When a Zn atom (neighbours O at 1.95 and 2.00 Å; H at 1.64 Å; nearest metal Ga at 3.08 Å; 1.64 Å from the defect) at an O vacancy holding one H (charge 0; as H on metal; the missing O was bonded to 4 Zn; nearest metals Zn at 1.9 Å, Zn at 2.0 Å, Zn at 2.1 Å, Zn at 2.4 Å and Zn at 3.6 Å) in a-GaZnO (Ga:Zn = 1:5) is calculated with r2SCAN meta-GGA (remark: a learned potential made the glass; this form is never the stable one in HSE06), the net s spin on the atom (in its PAW sphere) is -0.003 electrons, the net p spin on the atom (in its PAW sphere) is 0.006 electrons and the net d spin on the atom (in its PAW sphere) is 0.007 electrons. When an N atom (in C6H18N3Ta; bonded to 2 C and Ta; N-C 1.45 Å, N-Ta 1.99 Å; one of 2 alike) of the adsorbed product of the step O-H* + O-Ta(NMe2)4* → (O)2Ta(NMe2)3* + HNMe2 (earlier: Ta(NMe2)5 binds at O-H and loses NMe2 as HNMe2) on amorphous InGaZnO4 with 6.9 OH per nm² (coverage 0.86 per nm²) is calculated with HSE06 ΔSCF on r2SCAN+rVV10 geometries (remark: not checked against measurements; one small patch, and a learned potential made the glass; the surface is metastable, as it has a lower form; the product may have lower forms), the core-level N 1s binding-energy shift (relative to N bonded to 2 C and Ta in gaseous Ta(NMe2)5, a mean over 5 such atoms) is 0.48 eV. We ran HSE06 hybrid DFT on an In vacancy near the interface of pseudomorphic In0.5Ga0.5As on InP(001) (0.8 Å into the InP from interface 1, at a site bonded to 2 As + 2 P, Fermi level at the VBM of In0.5Ga0.5As, against tetragonal In) (remark: one site in one model; the defect moves or rebonds away from this site; not converged with the cell's size; a hybrid's energy for a metal is a doubtful reference; not checked against measurements) and found that its formation energy (charge +1) is 2.90 eV. We ran r2SCAN+rVV10 on the band of the Si-N stretch of NH2 bonded to Si (mixed with the motion of the slab's own bonds; 6 modes per cell) at the reacting site before the step N-MoF5* + N2H4 → N-MoF4(NHNH2)* + HF (earlier: MoF6 binds at N-H and loses F as HF; one surface proton had also moved) on β-Si3N4(0001) with 6.0 NH2/nm² and 6.0 NH/nm² (simulation cell of 1.5 nm²) (remark: less sure, as it couples to atoms that were held) and found that its share of the named motion in the band is 73 %. We ran r2SCAN+rVV10//rev-vdW-DF2 on MoO2Br2* → MoO2Br* + Br* on Cl-precovered, Si-terminated tetragonal MoSi2(112) (8.1 Cl/nm²) (A = 1.24 nm²) (remark: the same calculation in rev-vdW-DF2 missed its lab check on clean surfaces' barriers; the layer has a lower arrangement that the search missed; the barrier may be far too high, as the path may not begin at the reactant's lowest pose; the saddle has no imaginary mode on a rigid slab; the surface itself rearranges; the layer rearranges into a higher form than its reference, and a lower one may exist; may include a further rebuilding of the surface; it binds differently on the clean surface) and found that its energy of the transition state less that on the clean surface, both relative to the gas is 4.07 eV. When V_Ga at the As core of the 90° Lomer dislocation in GaAs (gallium monoarsenide) (#216) (Burgers vector 1/2⟨110⟩, line along ⟨110⟩, glide plane (001), core structure: 5/7 ring, one defect per 16.0 Å of line) is calculated with r2SCAN meta-GGA (remark: this method missed its lab check in Si; includes the potential of a charged line, which depends on the cell; the crystal between the cell's cores is strongly sheared), the binding energy to the dislocation (positive if they attract, charge -1) is 1.91 eV, the binding energy to the dislocation (positive if they attract, charge -2) is 1.56 eV and the binding energy to the dislocation (positive if they attract, charge -3) is 2.01 eV. When an interstitial sodium atom (Na_i) in bixbyite diindium trioxide (#206) (q = +1, no scattering by free electrons or holes) is calculated with HSE06 (partly with r2SCAN force constants) + T-matrix and Boltzmann transport (remark: the same calculation in r2SCAN missed its lab check on dopants that give free carriers; the defect's scattering is probably a little low), the threshold defect concentration (lowering the lattice thermal conductivity at 300 K by 10%) is 1.2e+20 cm⁻³. We ran optB88-vdW//rev-vdW-DF2 on the reaction Si3H8* + F* → SiH3SiH2SiH2* + HF* on Si-terminated HfSi(210) (axes b < c < a) (remark: the same calculation in rev-vdW-DF2 missed its lab check; an adsorbate has partly split; the barrier may be too low, as DFT didn't follow the whole path) and found that its activation barrier from the separately adsorbed reactants is 1.89 eV. When palladium diffusing along a symmetric Σ3 (111)[1-10] tilt boundary in FCC copper is calculated with r2SCAN meta-GGA (remark: this method missed its lab check), the activation energy including any defect formation (along [1-10]) is 2.01 eV, the activation energy including any defect formation (along [11-2]) is 2.01 eV, the activation energy in the easiest direction minus the bulk's is -0.06 eV and the activation energy in the easiest direction minus the bulk's, plus the segregation energy is -0.05 eV. When an adsorbed In2 cluster on otherwise adsorbate-free wurtzite ZnO(10-10) (lowest-energy structure found, unreacted with the surface) is calculated with DFT (PBEsol) (remark: the same calculation in r2SCAN+rVV10 missed its lab check), the binding energy per atom against isolated adatoms (positive if bound) is -0.25 eV, the energy to detach one atom as an isolated adatom is -0.51 eV and the binding energy per atom against free atoms (positive if bound) is 2.20 eV. When the reaction SiH4* → SiH3* + H* on Si-terminated IrSi(011) (axes b < a < c) precovered with 7.6 Si per nm² (1.57 nm² cell) is calculated with harmonic transition-state theory on rev-vdW-DF2 (remark: this method missed its lab check on clean surfaces' barriers), the log10 of the forward rate constant in s⁻¹ (200 °C) is 9.2, the log10 of the forward rate constant in s⁻¹ (300 °C) is 9.5, the log10 of the forward rate constant in s⁻¹ (400 °C) is 9.7, the log10 of the backward rate constant in s⁻¹ (300 °C, per site at unit coverages) is 3.3 and the log10 of the reaction probability per collision from the gas (300 °C) is -1.8. When a bilayer of BiTeBr (Te-Bi-Br from the bottom) on BiTeBr (Br-Bi-Te from the bottom) in AcB BcA stacking (sites lettered from the bottom, anions in capitals) is calculated with optB86b-vdW (remark: not checked against measurements; sensitive to the choice of valence shells), the energy relative to AcB CaB stacking is 116.17 meV per unit cell and the interlayer spacing between the facing atomic planes is 3.988 Å.